Calculated properties

Compound	Case	Theory	Remark	Initial-state O 1s core-level binding energy shift relative to the O average in the defect-free film [eV]	Initial-state O 1s core-level binding energy shift relative to the same atom in the defect-free structure [eV]
amorphous Ga2O3	O atom (bonded to 3 Ga; 3.07 Å from the defect) at interstitial H (charge +1; as a hydroxyl; nearest metals Ga at 2.3 Å, Ga at 2.3 Å, Ga at 2.8 Å, Ga at 2.8 Å and Ga at 3.2 Å)	r2SCAN meta-GGA	not checked against measurements; a learned potential made the glass; without the cell's charged background, about 0.2 eV higher per unit of positive charge; with the core hole its sign may differ	-0.37	0.10